crystal & space group & case & theory & remark & E_form [eV] \\
\hline
Ba2YAg5S6 & C2/m & neutral S vacancy, site 4i at 0.16 0 0.1, S-rich & r2SCAN meta-GGA & - & 2.06 \\
Sr2WO5 & Pnma & neutral O vacancy, site 4a at 0 0 0, O-rich & r2SCAN meta-GGA & Another defect let the crystal relax to a form that is 2 meV per atom lower, so the crystal is unstable at 0 K, and these numbers are for the undistorted form & 5.49 \\
monoclinic BaSi2O5 & C2/c, #15 & V_Ba^{×} center, Wyckoff site 8f, x = 0.16, y = 0.45, z = 0.44, Ba-rich chemical potential & r2SCAN meta-GGA & - & 11.75 \\
monoclinic ZrCr5P3 & P21/m, #11 & V_Cr^{×} center, 2e site (0.37, 0.25, 0.01), under Cr-rich conditions & r2SCAN meta-GGA & - & 0.56 \\